Calculated properties

Al2BAs3 in Imm2; AM05; calculated widest gap near the Fermi level: 0.702 eV; calculated gap between filled and empty levels: 0.702 eV
CdPbAs2 in I-42d, neutral As vacancy, 32-atom cell; DFT-PBEsol; calculated gap between filled and empty levels: 0.000 eV
Ca2Ir3PtSi4 in C222, Ga on the Si site (site 2 of 3), 1 in every 12 substituted; HSE12s; density of states within about 0.4 eV of the Fermi level: 0.364 states/eV per atom
CdZn2STe2(1 0 0) surface in I-4m2, 4.2 Å thick layer; r²SCAN+D3(BJ)-ATM; surface energy: 0.35 J/m2
Ta4NbMo2C7 in Cm, W on the Mo site (site 1 of 2), 1 in every 6 substituted; DFT (r2SCAN); density of states within about 0.4 eV of the Fermi level: 0.363 states/eV per atom
Ba2Sr6Ca in C2/m, (001) surface, 11.9 Å film; HSEsol (remark: doubtful: it includes the strain energy of another functional's geometry); surface energy: 0.42 J/m2
Sr2WO4 in Fmmm; TM; density of states within about 0.4 eV of the Fermi level: 0.352 states/eV per atom
V3Mo2Rh in P4/mmm; HISS; calculated band gap: 0.00 eV
TaNb2MoSe8 in Pmm2; r²SCAN+rVV10; density of states within about 0.4 eV of the Fermi level: 0.569 states/eV per atom
SRO (SrRuO3) in R-3m; DFT-PBEsol; formation energy: -1.89 eV/atom
Pt4NiAu(1 0 1) surface in P4/mmm, 10.7 Å thick layer; mBEEF; magnetic moment: 0.28 μB/atom
Ti2Sn3SSe9 in P1; r²SCAN+D3(BJ); density of states within about 0.4 eV of the Fermi level: 0.314 states/eV per atom
InBNP in Cm; DFT (r2SCAN); formation energy: 0.10 eV/atom
Ta2VFe3 in P63/mmc; DFT-PBEsol; density of states within about 0.4 eV of the Fermi level: 1.314 states/eV per atom; spin polarisation near the Fermi level: -11.08 %; shear modulus (Hill average): 84.75 GPa; Young's modulus (Hill average): 226.4 GPa; elastic constant C11: 398.8 GPa; elastic constant C12: 182.0 GPa
LaYOs4 in F-43m, neutral La vacancy, 48-atom cell, from the pure elements; SevenNet-l3i5 (machine-learned potential); formation energy: 2.29 eV
Cu4Al3(11-20) surface in R3m, 4.1 Å thick layer; DFT-PBEsol; work function: 4.42 eV